La2Sc2Si2N (space group I4/mmm) was studied in DFT (r2SCAN), where its Sc quadrupolar coupling constant C$_{Q}$ (absolute value) equals 41.9 MHz, its frequency of the uppermost Sc NQR line equals 8.96 MHz, its electric field gradient V$_{zz}$ at Si equals -0.07 ×10²¹ V/m², its EFG asymmetry parameter η at the Si site equals 0.00, its electric field gradient V$_{zz}$ at N equals 1.79 ×10²¹ V/m² and its EFG asymmetry parameter η at the N site equals 0.00.